Simulation summary

Q: What does DFT-PBEsol give for Sc substituting for Ti in Ti2AlC MAX phase (space group P63/mmc) (1 in 16)?
A: The substitution energy is 0.79 eV.

Task: estimate the DFT-r2SCAN result for Al4Ag (space group I4/mmm).
Answer: lattice constant a 2.855 Å and lattice constant c 19.80 Å

Task: estimate the DFT-PBEsol result for TaAu3S4 (space group P-43m).
Answer: formation energy -0.36 eV per atom

Q: What does rev-vdW-DF2 give for HgCaBr2 (space group R-3m) (remark: doubtful: it includes the strain energy of another functional's geometry)?
A: The formation energy is -1.69 eV per atom.